formula, case, method, remark, decadic logarithm of the uptake rate ratio r(Co(0001))/r(SiO2) at 250 °C
clean Co(0001) vs. amorphous SiO2 with 4.1 OH/nm², "initial uptake of MoCl5 after the inhibitor (dimethylamino)trimethylsilane (100 Pa; a layer with a one-molecule gap in each cell wherever it stays), precursor at 10 Pa", transition-state theory on optB88-vdW//r2SCAN+rVV10 (no better than guessing on published processes), "r2SCAN+rVV10 missed its lab check on sticking probabilities; first steps on ideal surfaces, not a film's selectivity; one patch of a glass that a learned potential made; the slab has a lower form; this approach missed its lab check on selectivity; uptake on Co(0001) is rough", 5.6